compound & symmetry & case & method & result \\
\hline
In$_3$Al$_5$O$_{12}$ & Ia$\bar{3}$d & $\mathrm{V_{O}}^{0}$ defect & HSE06 & net moment change per monovacancy (ΔM$_{vac}$) 0.00 Bohr magnetons \\
Co$_4$NbTe$_4$ & I4/m & - & r2SCAN & shear modulus of elasticity 28 GPa; Young's modulus 70 GPa \\
yttrium sesquicarbide (Y$_2$C$_3$) & I$\bar{4}$3d & (321) surface plane & r2SCAN & γ$_{surf}$ 1.28 J/m² \\
Sc2Te2Se & Immm & - & r2SCAN & shear modulus of elasticity 30 GPa; Young's modulus 72 GPa \\
Hf$_{16}$AgC$_{12}$S$_8$ & P$\bar{3}$m1 & - & r2SCAN & incompressibility 96 GPa \\
Y$_2$Ga$_3$Al$_3$(BO$_3$)$_8$ & P1 & - & HSE06 & calculated energy gap 7.13 eV \\
EuAg$_7$Mn$_7$InF$_{48}$ & P1 & - & r2SCAN+U & mean atomic volume 13.2 Å³/atom \\
Mg4Ir7Si6 & Im-3m & - & r2SCAN & net spin moment 0.00 μ_B/atom \\
BaMg2Pt & Cmcm & - & r2SCAN+rVV10 & density 6.00 g/cc; E$_{compound}$ − E$_{competing}$ phases -19 meV atom⁻¹; atomisation energy per atom 3.59 eV/atom; D(E$_F$) 0.55 per eV per atom \\
Ba$_3$PtZrSe$_2$S$_4$ & Cc & $\mathrm{K_{Ba}}$ defect & the study of a defect (r2SCAN, along one configuration coordinate) & room-temperature linewidth of the acceptor emission band 0.35 eV; Huang–Rhys parameter S of the defect center 17.8 \\
Au2Al3Bi & P-3m1 & - & r2SCAN & mean atomic volume 20.9 Å³/atom \\
Rb$_4$BP$_2$ & R$\bar{3}$m & - & HSE06 & calculated energy gap 0.00 eV \\
KLa$_4$Zn$_2$GeAsO$_5$ & P2$_1$/m & - & r2SCAN & shear modulus of elasticity 37 GPa; Young's modulus 95 GPa \\
GdSn$_{22}$SbO$_{48}$ & Cm & - & r2SCAN & incompressibility 202 GPa \\
CoGaAl$_2$O$_6$ & P2/c & - & r2SCAN & ΔE$_f$ -2.48 eV/atom \\
CsHf$_{15}$N$_{18}$ & P$\bar{6}$2m & - & r2SCAN+rVV10 & mean atomic volume 14.2 Å³/atom \\